[optB88-vdW//r2SCAN+rVV10] bare copper(111), reaction [C2H3O2]* + HfCp2Cl2 → Cl* + [C2H3O2]Hf(C5H5)2Cl* (HfCp2Cl2 = dichlorobis(cyclopentadienyl)hafnium) at a full inhibitor layer of acetic acid (bound by AcOH → C2H3O2* + ½ H2; 6.7 per nm²), surface cell area 1.48 nm² (remark: not checked against measurements; a surface atom is drawn up, over an unknown barrier): E(adsorbed products) − E(separated reactants) = 0.29 eV
[CCSD(T)//ωB97X-D3(BJ)] the gas-phase dissociation nBuSH → CH3CH2CH2CHSH + H, parent molecule: 1-butanethiol (remark: not checked against measurements): bond dissociation energy (BDE) at 0 K = 3.98 eV
[RPBE//rev-vdW-DF2] bond scission of adsorbed SiSiSi that gives Si₂* and Si* on rhodium (211) (remark: not checked against measurements; an adsorbate's atoms are at most weakly bonded to each other): ΔrE for separately adsorbed species = -0.23 eV
[rev-vdW-DF2//r2SCAN+rVV10] bare ruthenium(0001), reaction Ta(NMe2)5 → Ta(NMe2)4* + NMe2* (Ta(NMe2)5 = pentakis(dimethylamido)tantalum) at a full inhibitor layer of aniline (bound by aniline → C6H6N* + ½ H2; 1.9 per nm²), less one molecule per cell,, surface cell area 1.57 nm² (remark: not checked against measurements): E(adsorbed products) − E(separated reactants) = -1.12 eV
[PBE0-D3(BJ)//ωB97X-D3(BJ)] gaseous FeOF, name: fluorooxoiron (remark: not checked against measurements; the double hybrid and the other functionals disagree; a ground state's spin is unsure): adiabatic IP = 10.76 eV
[HSE06 on r2SCAN geometries] non-crystalline InGaZnO₄, In atom (bonded to 6 O at 2.15 to 2.24 Å), melt-quench model no. 7, without defects (remark: such values missed their lab check, which had only other elements; a learned potential made the glass): ¹¹⁵In nuclear quadrupole coupling constant (C_Q) = 93 MHz
[r²SCAN] amorphous In-Ga oxide (In:Ga = 3:1), In atom (bonded to 6 O; 2.74 Å from the defect) at an O vacancy holding two H (charge +2; as one H on metal and a hydroxyl; the missing O was bonded to 1 In and 2 Ga; nearest metals In at 1.8 Å, Ga at 1.8 Å, Ga at 2.7 Å, Ga at 2.9 Å and Ga at 3.5 Å) (remark: such values missed their lab check, which had only other elements; a learned potential made the glass): ¹¹⁵In nuclear quadrupole coupling constant (C_Q) = -159 MHz, η (EFG) = 0.32
[ωB97M-V/SMD//B3LYP-D4] aqueous cleavage of the Si-O bond of Si-OH at a corner of the cube Si8O12, whose other corners bear H (a cluster model of SiO2) by HF, 3 extra explicit H2O, [etchant] = 1 M, associative pathway (remark: this method missed its lab check): effective activation Gibbs energy at 25 °C (maximum rise above the lowest preceding minimum, reactants included) = 45.0 kJ mol⁻¹, log10 of the Eyring rate constant per bond (s⁻¹) at 25 °C and 1 M etchant = 4.9, log_10 of the second-order transition-state theory rate constant per bond in M⁻¹ s⁻¹ (25 °C, dilute limit) = 4.9
[HSE06 on r2SCAN geometries] amorphous In-Ga-Zn-O (In:Ga:Zn = 1:3:2), Zn atom (neighbours O at 1.92, 1.94 and 2.09 Å; H at 1.66 Å; nearest metal Ga at 2.80 Å; 1.66 Å from the defect) at an O vacancy holding one H (charge 0; as H on metal; the missing O was bonded to 2 Ga and 1 Zn; nearest metals Ga at 1.7 Å, Ga at 1.8 Å, Zn at 2.0 Å, Ga at 3.5 Å and Zn at 3.6 Å) (remark: a learned potential made the glass; this form is never the stable one in HSE06): s-orbital spin population in the atom's PAW sphere = 0.003 electrons, p-orbital spin population in the atom's PAW sphere = 0.008 electrons, d contribution to the atomic spin moment inside the PAW sphere = 0.013 electrons
[r2SCAN+rVV10] methyl-terminated amorphous SiO₂ with residual OH (2.8 Si-CH₃ and 1.4 OH per nm²), a model of SiOCH, reaction C-H* + RuO4 → C-(RuO4·H)* at a full inhibitor layer of methanesulfonic acid (bound by MeSO3H + OH* → CH3SO3* + H2O; 0.7 per nm²), surface cell area 1.45 nm² (remark: not checked against measurements; one patch of a glass that a learned potential made; the slab may have a lower form): transition-state energy relative to the separated reactants = 0.81 eV, ΔE‡ (from the adsorbed state) = 1.29 eV, ETS(inhibited) − ETS(uninhibited), each at its best site = 0.03 eV, E(adsorbed products) − E(separated reactants) = -0.72 eV
[CCSD(T)//ωB97X-D3(BJ)] the gas-phase dissociative electron attachment e⁻ + WSCl3 → WSCl2⁻ + Cl (remark: not checked against measurements; some of this molecule's thresholds have a large triples correction; a ground state's spin is unsure): 0 K thermochemical limit for the reaction = 1.66 eV
[transition-state theory on optB88-vdW//r2SCAN+rVV10] bare Ta(110), butanethiol adsorbed, 1.23 nm² cell, gas at 10 Pa (remark: not checked against measurements): log10 θeq of the intact molecule at 250 °C, neglecting reactions = 0.0
[harmonic transition-state theory on RPBE//rev-vdW-DF2] elementary step AlH(CH₃)₂* → AlH(CH₃)* + CH₃* on IrAl(110) with mixed Al/Ir termination (remark: it probably has a faster way to split): log10 of the reactive sticking probability at 300 °C = 0.0
[r²SCAN] amorphous InZnO_x (In/Zn = 1/3), O atom (bonded to 3 In and 1 Zn; 3.68 Å from the defect) at an O vacancy (charge +2; the missing O was bonded to 1 In and 3 Zn; nearest metals Zn at 2.0 Å, Zn at 2.3 Å, In at 2.6 Å, Zn at 2.7 Å and Zn at 3.3 Å) (remark: such values missed their lab check; a learned potential made the glass): ¹⁷O C_Q = 3.58 MHz, η (EFG) = 0.65
[r2SCAN+rVV10] bare CoO(100), reaction Co(hfac)* + Hhfac(g) → Co(hfac)2* + H* (on O) at a top Co atom (originally bonded to 5 O), 1.42 nm² cell (remark: not checked against measurements; crowded by its periodic images): reaction energy for uptake of the ligand = -2.01 eV
[PBE0-D3(BJ)] gaseous LaCl2(NMe2): permanent dipole moment = 3.70 D, HOMO level = -6.73 eV, theoretical HOMO-LUMO separation = 4.78 eV, zero point energy = 216.0 kJ mol⁻¹, S⦵(298 K) = 426 J/(mol K), harmonic frequency of the mode with the highest IR intensity = 2974 cm⁻¹
[HSE06 + transition-state theory with r2SCAN prefactors] missing oxygen atom in amorphous In-Ga-Zn oxide with In, Ga and Zn in the atomic ratio 1:1:2, simulation cell of 162 atoms, sample ID 1 (remark: a learned potential made the glass; not checked against measurements; corrected for the glass's own relaxation): log D (base 10, D in cm²/s) at 100 °C with EF pinned at the CBM and trapping in the 0 charge state = -18.9, log D (base 10, D in cm²/s) at 200 °C with EF pinned at the CBM and trapping in the 0 charge state = -15.1, log D (base 10, D in cm²/s) at 300 °C with EF pinned at the CBM and trapping in the 0 charge state = -12.8, log D (base 10, D in cm²/s) at 400 °C with EF pinned at the CBM and trapping in the 0 charge state = -11.3
[r2SCAN+rVV10] bare NiSi(010), in the setting Pnma, whose b is the shortest axis, surface Ni atom (bonded to 5 Si, and to Cl of the adsorbate; level with the adsorbate-free surface's top heavy atom) beside intact adsorbed MoCl5, coverage 0.89 per nm² (remark: the thin slab distorts; the surface is metastable, as it has a lower form; partly dissociated, with a bond stretched by over 18%; at best metastable, as a reacted form is lower): shortest Ni–Si bond = 2.28 angstrom, longest Ni-Si bond distance = 2.54 angstrom, surface–adsorbate Ni–Cl bond length = 2.61 angstrom
[CCSD(T)//ωB97X-D3(BJ)] gaseous ReBr, name: rhenium monobromide (remark: not checked against measurements; a ground state's spin is unsure): ionisation energy (vertical) = 7.92 eV, adiabatic IP = 7.71 eV, EA (vertical) = 1.86 eV, EA_adiab = 1.92 eV
[r2SCAN+rVV10//rev-vdW-DF2] the reaction SiI3OC(CH3)(CHC(CH3)(O))* → SiI2OC(CH3)(CHC(CH3)(O))* + I* on Ru/Si-terminated CsCl-type RuSi(110) (remark: not checked against measurements; a lower, chelated state may have been missed): ΔrE for separately adsorbed species = -2.01 eV
[HSE06] gallium nitride, osmium at the gallium position (OsGa), M_tot = 1 μ_B at q = +2, M_tot = 0 μ_B at q = +1 (remark: such values missed their lab check): FWHM at 0 K of the luminescence from electron capture by a centre of charge +2 = 0.40 eV, luminescence band width at 0 K for capture of a hole by the defect with charge +1 = 0.38 eV
[rev-vdW-DF2] SiH₂N(CH₃)₂ adsorbed on the Mo(321) surface: shortest N-Mo distance (adsorbate N, surface Mo) = 2.45 angstrom, shortest Si-Mo distance (adsorbate Si, surface Mo) = 2.47 angstrom, shortest H-Mo distance (adsorbate H, surface Mo) = 1.89 angstrom, longest intra-adsorbate C-N bond length = 1.48 angstrom, internal N-Si bond length of the adsorbate = 1.85 angstrom, longest intra-adsorbate Si-H bond length = 1.68 angstrom
[r²SCAN] aluminum nitride (P6₃mc, no. 186), cleavage along a (101̄0) plane doped with In at Al sites, hexagonal wurtzite, indium at 1.62 atoms per nm² or 1 per 4 primitive cells in the plane, uncharged cell, to be split between atomic planes 1.79 Å apart exposing Al and N on both surfaces, In embedded in the host before separation: net Bader charge of indium = 1.54 e, shortest In-N interatomic distance = 2.093 angstrom, out-of-plane expansion at the sheet = 0.07 angstrom
[DD-RSH-CAM] trigonal yttrium oxyfluoride, magnesium at the yttrium position (MgY) (remark: this charge state isn't settled): nearest-neighbour Mg–F distance, charge state +3 = 1.98 angstrom, magnesium displacement from the lattice site in the +3 charge state = 0.66 angstrom
[B3LYP-D4/C-PCM] intermediate in the aqueous cleavage of the Si-O bond of Si(CH3)2(OH)-OSi(OH)3 (a cluster model of a low-k organosilicate) by OH⁻, 3 further explicit waters, etchant at 1 mol/L, associative path; at this point: adduct: Si–O distance to the leaving group = 1.685 angstrom
[HSE06] vacant N site near the interface of Si₃N₄ on both polar faces of Al₀.₂₅Ga₀.₇₅N, a-Si₃N₄/Al₀.₂₅Ga₀.₇₅N(0001̄) N-face, interface 2, 1.8 Å into the a-Si₃N₄, site bonded to 3 Si (remark: one site in one model; this method missed its lab check): E(+2/+1) − EV, with EV of amorphous Si₃N₄ = 1.35 eV, trap level (+2/+1) below EC of a-Si₃N₄ = 3.09 eV, trap energy ET − EV for the +1/-1 transition, with respect to the Al₀.₂₅Ga₀.₇₅N valence band = 2.51 eV, CTL (+1/-1) depth below the Al₀.₂₅Ga₀.₇₅N CBM = 1.21 eV, E(+1/-1) − EV, with EV of amorphous Si₃N₄ = 1.95 eV, trap level (+1/-1) below EC of a-Si₃N₄ = 2.49 eV
[r²SCAN] amorphous InGaO_x (In/Ga = 1/1), O atom (bonded to 1 In and 2 Ga; 2.90 Å from the defect) at an O vacancy (charge 0; the missing O was bonded to 1 In and 2 Ga; nearest metals Ga at 1.4 Å, Ga at 1.6 Å, In at 2.6 Å, In at 3.8 Å and In at 3.9 Å) (remark: not checked against measurements; a learned potential made the glass; with the core hole its sign may differ): initial-state ΔBE(O 1s) vs. the O mean in the defect-free film = -0.22 eV, O 1s BE shift (initial state only, same atom, defective minus pristine) = -0.03 eV
[HSE06] O vacancy with added 2 F near the interface of SiO2 on the polar faces of 4H-SiC, 0.9 Å into a-SiO₂ from interface 1, SiO₂/4H-SiC(0001) (Si face) (remark: one site in one model; not checked against measurements): binding energy (positive if bound) relative to 2 separate atoms of interstitial F 3.2 Å into the amorphous SiO2 (Fermi level at the VBM of 4H-SiC) = 7.31 eV, binding energy (positive if bound) relative to 2 separate atoms of interstitial F 3.2 Å into the amorphous SiO2 (Fermi level at mid-gap of 4H-SiC) = 5.20 eV, binding energy (positive if bound) relative to 2 separate atoms of interstitial F 3.2 Å into the amorphous SiO2 (Fermi level at the CBM of 4H-SiC) = 2.07 eV
[r2SCAN with HSE06 band edges] alpha-silicon nitride, zirconium at the silicon position (ZrSi), Wyckoff position 6c, coordinated by 4 N at an average distance of 1.74 Å (remark: such peaks were too low in GaN): Eem (radiative h⁺ capture, initial charge -1) = 3.98 eV
[r²SCAN] monoclinic hafnium oxide (P2₁/c, no. 14), silver at the hafnium position (AgHf), energetically preferred configuration in each charge state (remark: not checked against measurements): lowest principal elastic dipole moment at charge -3 and EF = Ev (positive sign: defect expands the lattice) = 10.0 eV, P2 (principal elastic dipole components ordered P1 ≤ P2 ≤ P3, positive = expansive), q = -3, EF = E_VBM = 14.7 eV, largest eigenvalue of the defect force-dipole tensor at charge -3, with the Fermi level at the valence band edge (positive when the defect expands the lattice) = 24.9 eV
[HSE06] zinc-blende ZnS (F-43m), vacancy of S next to a vacancy of S, in its lowest form at each charge (remark: not checked against measurements): algebraically smallest eigenvalue of Pij, the elastic dipole tensor, in the 0 charge state (positive if the crystal expands) = -17.0 eV, second-largest principal component of the elastic dipole tensor for charge state 0 (positive if the defect expands the lattice) = -15.3 eV, maximum eigenvalue of the elastic dipole tensor Pij for q = 0 (positive = expansive) = -8.1 eV
[r2SCAN on r2SCAN+rVV10 geometries] Ir(111)-(2×2) with 0.25 ML of O in fcc sites, surface Ir atom (bonded to 9 Ir, and to Cl of the adsorbate; 1.2 Å below the adsorbate-free surface's top heavy atom; one of 2 alike) beside intact adsorbed ZrCl4, coverage 0.98 × 10¹⁴ cm⁻²: Bader atomic charge q(Ir) in the electronic ground state = 0.09 e, Q_Bader of Ir (final state, incl. core-hole charge) = -0.08 e